DFT results

formula & case & theory & remark & ΔE, separated reactants → adsorbed products [eV] & E(separated products) − E(separated reactants) [eV] \\
\hline
a-Si$_3$N$_4$ surface bearing 4.3 NH$_2$ groups and 4.3 NH groups per nm² & reaction [C5H7O2]* + Ru(dmbd)(CO)3 → [C5H7O2]Ru(dmbd)(CO)2* + CO (Ru(dmbd)(CO)3 = tricarbonyl(2,3-dimethylbutadiene)ruthenium) at a full inhibitor layer of acetylacetone (enol) (bound by Hacac + NH2* → C5H7O2* + NH3; 3.4 per nm²), less one molecule per cell,, surface cell area 1.16 nm² & r2SCAN+rVV10 & not checked against measurements; its edge-sharing tetrahedra may be unusually reactive; one patch of a glass that a learned potential made; the slab has a lower form & 0.56 & 0.73 \\